DFT results

When interstitial N in zinc-blende BP (space group F-43m) (charge +1, no free-carrier scattering, 1e20 defects/cm³) is calculated with r2SCAN + T-matrix and Boltzmann transport (remark: this method missed its lab check on dopants that give free carriers), the lattice thermal conductivity at room temperature with a boundary scattering length of 20 nm is 26.5 W/m-K, the lattice thermal conductivity at room temperature with a boundary scattering length of 100 nm is 57.9 W/m-K and the lattice thermal conductivity at room temperature with a boundary scattering length of 1000 nm is 102 W/m-K.
When a Fe<sub>B</sub> center in BN (space group F-43m) (charge +1, no free-carrier scattering) is calculated with HSE06 (partly with r2SCAN force constants) + T-matrix and Boltzmann transport (remark: the same calculation in r2SCAN missed its lab check on dopants that give free carriers; the defect's scattering is probably a little low; from a small supercell, whose images affect the defect strongly), the lattice thermal conductivity κ<sub>L</sub> (300 K, 1e17 defects/cm³) is 901 W/m-K, the lattice thermal conductivity at room temperature for a defect concentration of 1 × 10¹⁸ cm⁻³ is 868 W/m-K, the phonon contribution to the thermal conductivity at room temperature with 1 × 10¹⁹ defects per cm³ is 719 W/m-K, the lattice thermal conductivity (LTC) with 1 × 10^20 defects/cm^3 at room temperature is 397 W/m-K and the κ<sub>L</sub> at room temperature with 1 × 10²¹ defects/cm³ is 135 W/m-K.
When a Ca<sub>Si</sub> center in zinc-blende GeSi (space group F-43m) (ordered model, charge -2, Ca relaxed off the site, no free-carrier scattering) is calculated with HSE06 (partly with r2SCAN force constants) + T-matrix and Boltzmann transport (remark: the same calculation in r2SCAN missed its lab check on dopants that give free carriers; rough, as it's largely extrapolated to long waves; from a small supercell, whose images affect the defect strongly; the real, disordered material conducts heat much less well), the κ<sub>L</sub> at room temperature with 1 × 10²¹ defects/cm³ is 11.7 W/m-K.
We ran HSE06 (partly with r2SCAN force constants) + T-matrix and Boltzmann transport on As on Si's site in β-Si3N4 (space group P63/m) (charge -1, As relaxed off the site, like an interstitial beside a vacancy, no free-carrier scattering, 1e20 defects/cm³) (remark: the same calculation in r2SCAN missed its lab check on dopants that give free carriers; the defect's scattering is probably a little low; may not be converged in the phonon mesh; this method makes the pure crystal's conductivity far too high) and found that its κ<sub>L</sub> (⊥ c, 300 K) is 65.1 W/m-K and its κ<sub>ph</sub>(300 K) along c is 115 W/m-K.
When Zn on Be's site in wurtzite BeO (space group P63mc) (charge -2, no free-carrier scattering, 1e20 defects/cm³, averaged over directions) is calculated with HSE06 (partly with r2SCAN force constants) + T-matrix and Boltzmann transport (remark: the same calculation in r2SCAN missed its lab check on dopants that give free carriers), the lattice thermal conductivity κ<sub>L</sub> at room temperature in the mass-only approximation for defect scattering is 200 W/m-K.
When a Pb<sub>Mg</sub> center in rock-salt MgO (neutral, 1e20 defects/cm³) is calculated with PBEsol (partly with r2SCAN force constants) + T-matrix and Boltzmann transport (remark: the same calculation in r2SCAN missed its lab check), the lattice thermal conductivity κ<sub>L</sub> at room temperature in the mass-only approximation for defect scattering is 41.7 W/m-K and the lattice thermal conductivity at room temperature with defect scattering from force-constant changes only is 39.4 W/m-K.
We ran PBEsol (partly with r2SCAN force constants) + T-matrix and Boltzmann transport on a Na<sub>i</sub> center in beta-CSi (charge +1, no free-carrier scattering, 1e20 defects/cm³) (remark: the same calculation in r2SCAN missed its lab check on dopants that give free carriers; the defect's scattering is probably a little low; may not be converged in the phonon mesh) and found that its lattice thermal conductivity at room temperature with defect scattering from force-constant changes only (defect mass neglected) is 289 W/m-K.
When a Si<sub>Hf</sub> center in m-HfO<sub>2</sub> (charge -2, no free-carrier scattering, 1e20 defects/cm³, averaged over directions) is calculated with PBEsol (partly with r2SCAN force constants) + T-matrix and Boltzmann transport (remark: the same calculation in r2SCAN missed its lab check on dopants that give free carriers; the defect's scattering is probably a little low; the host's anharmonic force constants fit less well than usual), the lattice thermal conductivity at room temperature with a boundary scattering length of 20 nm is 4.63 W/m-K, the lattice thermal conductivity at room temperature with a boundary scattering length of 100 nm is 6.97 W/m-K and the lattice thermal conductivity at room temperature with a boundary scattering length of 1000 nm is 9.60 W/m-K.
When Ta on Si's site in diamond cubic Si (space group Fd-3m) (neutral, 1 unpaired electron) is calculated with r2SCAN + T-matrix and Boltzmann transport (remark: this method missed its lab check; leaves out scattering by the defect's spin or reorientation; rough, as its electronic state depends on the k-points; sensitive to a small gap between the defect's levels), the lattice thermal conductivity κ<sub>L</sub> (300 K, 1e17 defects/cm³) is 162 W/m-K, the lattice thermal conductivity at room temperature for a defect concentration of 1 × 10¹⁸ cm⁻³ is 149 W/m-K, the phonon contribution to the thermal conductivity at room temperature with 1 × 10¹⁹ defects per cm³ is 110 W/m-K and the lattice thermal conductivity (LTC) with 1 × 10^20 defects/cm^3 at room temperature is 48.9 W/m-K.
When an As<sub>Sn</sub> center in rutile O<sub>2</sub>Sn (space group P4<sub>2</sub>/mnm) (charge +1, no free-carrier scattering, 1e20 defects/cm³, averaged over directions) is calculated with PBEsol (partly with r2SCAN force constants) + T-matrix and Boltzmann transport (remark: the same calculation in r2SCAN missed its lab check on dopants that give free carriers), the lattice thermal conductivity κ<sub>L</sub> at room temperature in the mass-only approximation for defect scattering is 36.3 W/m-K.
We ran r2SCAN + T-matrix and Boltzmann transport on an Au<sub>In</sub> center in bixbyite In<sub>2</sub>O<sub>3</sub> (S6-symmetric In site, charge +2, no free-carrier scattering, 1e20 defects/cm³) (remark: this method missed its lab check on dopants that give free carriers; the defect's scattering is probably a little low) and found that its lattice thermal conductivity at room temperature with defect scattering from force-constant changes only is 12.4 W/m-K.
We ran r2SCAN + T-matrix and Boltzmann transport on a Bi<sub>C</sub> center in C (space group Fd-3m) (charge +1, no free-carrier scattering) (remark: this method missed its lab check on dopants that give free carriers) and found that its lattice thermal conductivity κ<sub>L</sub> (300 K, 1e17 defects/cm³) is 2310 W/m-K, its lattice thermal conductivity at room temperature for a defect concentration of 1 × 10¹⁸ cm⁻³ is 2110 W/m-K, its phonon contribution to the thermal conductivity at room temperature with 1 × 10¹⁹ defects per cm³ is 1370 W/m-K and its lattice thermal conductivity (LTC) with 1 × 10^20 defects/cm^3 at room temperature is 401 W/m-K.
We ran r2SCAN + T-matrix and Boltzmann transport on vanadium on the zinc site in wurtzite OZn (charge +3, no free-carrier scattering, 1e20 defects/cm³, averaged over directions) (remark: this method missed its lab check on dopants that give free carriers; the defect's scattering is probably a little low) and found that its lattice thermal conductivity at room temperature with a boundary scattering length of 20 nm is 7.51 W/m-K, its lattice thermal conductivity at room temperature with a boundary scattering length of 100 nm is 12.2 W/m-K and its lattice thermal conductivity at room temperature with a boundary scattering length of 1000 nm is 18.7 W/m-K.
When a vacancy on O's site in ZnInGaO4 (space group R3m) (ordered model, (1 Ga + 3 In)-coordinated O site, neutral, averaged over directions) is calculated with PBEsol (partly with r2SCAN force constants) + T-matrix and Boltzmann transport (remark: the same calculation in r2SCAN missed its lab check; the real, disordered material conducts heat much less well; a lower structure may have been missed; this charge state may not be the stable one), the lattice thermal conductivity κ<sub>L</sub> (300 K, 1e17 defects/cm³) is 23.2 W/m-K, the lattice thermal conductivity at room temperature for a defect concentration of 1 × 10¹⁸ cm⁻³ is 22.9 W/m-K, the phonon contribution to the thermal conductivity at room temperature with 1 × 10¹⁹ defects per cm³ is 21.3 W/m-K, the lattice thermal conductivity (LTC) with 1 × 10^20 defects/cm^3 at room temperature is 16.1 W/m-K and the κ<sub>L</sub> at room temperature with 1 × 10²¹ defects/cm³ is 8.55 W/m-K.
We ran PBEsol (partly with r2SCAN force constants) + T-matrix and Boltzmann transport on a P<sub>Al</sub> center in wurtzite AlN (space group P6<sub>3</sub>mc) (neutral, 1e20 defects/cm³, averaged over directions) (remark: the same calculation in r2SCAN missed its lab check) and found that its lattice thermal conductivity at room temperature with a boundary scattering length of 20 nm is 26.5 W/m-K, its lattice thermal conductivity at room temperature with a boundary scattering length of 100 nm is 52.5 W/m-K and its lattice thermal conductivity at room temperature with a boundary scattering length of 1000 nm is 81.7 W/m-K.
When C on Al's site in alpha-Al2O3 (space group R-3c) (charge +1, C relaxed off the site, no free-carrier scattering, 1e20 defects/cm³, averaged over directions) is calculated with HSE06 (partly with r2SCAN force constants) + T-matrix and Boltzmann transport (remark: the same calculation in r2SCAN missed its lab check on dopants that give free carriers; the defect's scattering is probably a little low), the lattice thermal conductivity at room temperature with defect scattering from force-constant changes only is 28.2 W/m-K.
We ran HSE06 (partly with r2SCAN force constants) + T-matrix and Boltzmann transport on Mo on Al's site in zinc-blende AlAs (space group F-43m) (charge +1, 2 unpaired electrons, no free-carrier scattering) (remark: the same calculation in r2SCAN missed its lab check on dopants that give free carriers; the defect's scattering is probably a little low; leaves out scattering by the defect's spin or reorientation) and found that its lattice thermal conductivity κ<sub>L</sub> (300 K, 1e17 defects/cm³) is 99.8 W/m-K, its lattice thermal conductivity at room temperature for a defect concentration of 1 × 10¹⁸ cm⁻³ is 97.1 W/m-K, its phonon contribution to the thermal conductivity at room temperature with 1 × 10¹⁹ defects per cm³ is 79.6 W/m-K, its lattice thermal conductivity (LTC) with 1 × 10^20 defects/cm^3 at room temperature is 40.2 W/m-K and its κ<sub>L</sub> at room temperature with 1 × 10²¹ defects/cm³ is 14.6 W/m-K.
When an As<sub>N</sub> center in alpha-GaN (charge +1, 1 unpaired electron, no free-carrier scattering, averaged over directions) is calculated with HSE06 (partly with r2SCAN force constants) + T-matrix and Boltzmann transport (remark: the same calculation in r2SCAN missed its lab check on dopants that give free carriers; the defect's scattering is probably a little low; leaves out scattering by the defect's spin or reorientation; rough, as its electronic state depends on the k-points), the lattice thermal conductivity κ<sub>L</sub> (300 K, 1e17 defects/cm³) is 237 W/m-K, the lattice thermal conductivity at room temperature for a defect concentration of 1 × 10¹⁸ cm⁻³ is 228 W/m-K, the phonon contribution to the thermal conductivity at room temperature with 1 × 10¹⁹ defects per cm³ is 176 W/m-K and the lattice thermal conductivity (LTC) with 1 × 10^20 defects/cm^3 at room temperature is 77.7 W/m-K.
We ran PBEsol (partly with r2SCAN force constants) + T-matrix and Boltzmann transport on the nitrogen monovacancy (V_N) in wurtzite InN (space group P6<sub>3</sub>mc) (charge +3, no free-carrier scattering, 1e20 defects/cm³) (remark: the same calculation in r2SCAN missed its lab check on dopants that give free carriers; the defect's scattering is probably a little low; the host's gap nearly or wholly closes in this functional; a lower structure may have been missed; this charge state may not be the stable one) and found that its κ<sub>L</sub> (⊥ c, 300 K) is 37.1 W/m-K and its κ<sub>ph</sub>(300 K) along c is 39.9 W/m-K.
When a B<sub>i</sub> center in diamond-cubic Ge (space group Fd-3m) (charge +1, no free-carrier scattering) is calculated with r2SCAN + T-matrix and Boltzmann transport (remark: this method missed its lab check on dopants that give free carriers), the lattice thermal conductivity κ<sub>L</sub> (300 K, 1e17 defects/cm³) is 60.3 W/m-K, the lattice thermal conductivity at room temperature for a defect concentration of 1 × 10¹⁸ cm⁻³ is 59.9 W/m-K, the phonon contribution to the thermal conductivity at room temperature with 1 × 10¹⁹ defects per cm³ is 56.0 W/m-K, the lattice thermal conductivity (LTC) with 1 × 10^20 defects/cm^3 at room temperature is 41.4 W/m-K and the κ<sub>L</sub> at room temperature with 1 × 10²¹ defects/cm³ is 25.1 W/m-K.
We ran PBEsol (partly with r2SCAN force constants) + T-matrix and Boltzmann transport on a Sb<sub>In</sub> center in ZB InP (charge +2, no free-carrier scattering) (remark: the same calculation in r2SCAN missed its lab check on dopants that give free carriers; the defect's scattering is probably a little low) and found that its lattice thermal conductivity κ<sub>L</sub> (300 K, 1e17 defects/cm³) is 51.1 W/m-K, its lattice thermal conductivity at room temperature for a defect concentration of 1 × 10¹⁸ cm⁻³ is 50.7 W/m-K, its phonon contribution to the thermal conductivity at room temperature with 1 × 10¹⁹ defects per cm³ is 47.3 W/m-K, its lattice thermal conductivity (LTC) with 1 × 10^20 defects/cm^3 at room temperature is 33.1 W/m-K and its κ<sub>L</sub> at room temperature with 1 × 10²¹ defects/cm³ is 17.1 W/m-K.
When vanadium on the gallium site in zinc-blende AsGa (space group F-43m) (neutral, 2 unpaired electrons) is calculated with HSE06 (partly with r2SCAN force constants) + T-matrix and Boltzmann transport (remark: the same calculation in r2SCAN missed its lab check; leaves out scattering by the defect's spin or reorientation; from a small supercell, whose images affect the defect strongly), the lattice thermal conductivity κ<sub>L</sub> (300 K, 1e17 defects/cm³) is 46.2 W/m-K, the lattice thermal conductivity at room temperature for a defect concentration of 1 × 10¹⁸ cm⁻³ is 46.0 W/m-K, the phonon contribution to the thermal conductivity at room temperature with 1 × 10¹⁹ defects per cm³ is 44.7 W/m-K, the lattice thermal conductivity (LTC) with 1 × 10^20 defects/cm^3 at room temperature is 36.0 W/m-K and the κ<sub>L</sub> at room temperature with 1 × 10²¹ defects/cm³ is 18.0 W/m-K.
We ran r2SCAN + T-matrix and Boltzmann transport on an Al<sub>Zr</sub> center in monoclinic O<sub>2</sub>Zr (space group P2<sub>1</sub>/c) (charge -1, no free-carrier scattering, 1e20 defects/cm³, averaged over directions) (remark: this method missed its lab check on dopants that give free carriers; the defect's scattering is probably a little low; the host's anharmonic force constants fit less well than usual) and found that its lattice thermal conductivity at room temperature with defect scattering from force-constant changes only is 9.01 W/m-K.
We ran PBEsol (partly with r2SCAN force constants) + T-matrix and Boltzmann transport on a Mg<sub>i</sub> center in cubic AsB (space group F-43m) (charge +2, no free-carrier scattering, 1e20 defects/cm³) (remark: the same calculation in r2SCAN missed its lab check on dopants that give free carriers; from a small supercell, whose images affect the defect strongly) and found that its lattice thermal conductivity at room temperature with a boundary scattering length of 20 nm is 16.9 W/m-K, its lattice thermal conductivity at room temperature with a boundary scattering length of 100 nm is 42.4 W/m-K and its lattice thermal conductivity at room temperature with a boundary scattering length of 1000 nm is 90.7 W/m-K.